Formula, System, Method, C-In distance at the transition state (a bond that the reaction forms) [Å], Al-F distance at the transition state (a bond that the reaction forms) [Å], Al-C distance at the transition state (a bond that the reaction breaks) [Å], Lower bound on the transition state's imaginary frequency [cm-1]
fluorinated bixbyite In₂O₃(111) with 3.4 F/nm², "ligand transfer F* + Al(CH3)3 → CH3* + AlF(CH3)2, which hands CH3 to a top In atom (originally bonded to 3 O and 3 F), A = 1.78 nm² per surface cell", r2SCAN+rVV10, 2.62, 1.83, 2.11, 71